RbBaBO3 (C2/m, #12)
functional: r²SCAN+D3(BJ)
remark: without LO-TO splitting
top zone-centre optical mode: 1262 cm^-1

Mg2HgCd3S3Te3 (P31m, #157)
functional: vdW-DF-C09
bulk modulus B: 51 GPa

Y3AlN (Pm-3m, #221)
functional: PET-OMAD-S (machine-learned potential)
arithmetic mean of the Voigt and Reuss shear moduli: 68.57 GPa
aggregate Young's modulus Y (VRH): 163.4 GPa
elastic tensor component C11: 178.7 GPa
elastic tensor component C12: 43.19 GPa
elastic tensor component C44: 69.12 GPa
Poisson's ratio (Voigt–Reuss–Hill average): 0.192

CsRbK2ZnSb2 (R3m, #160)
functional: r²SCAN
frequency of the lowest Γ-point optical mode (negative values denote imaginary frequencies): 19.85 cm^-1